When CsKSb2O4 (C2) is calculated with WC (remark: doubtful: it includes the strain energy of another functional's geometry), the enthalpy of mixing ΔH_mix from the C2/c end members CsSbO₂ and KSbO₂ is 15.44 meV atom⁻¹.